Compound  Symmetry  Case  Method  Mean density of states in a window of roughly ±0.4 eV centred on E_F [states/eV per atom]
YSc3Cu4  P4/mmm  neutral Sc vacancy (site 2 of 3), 32-atom cell  BEEF-vdW  0.817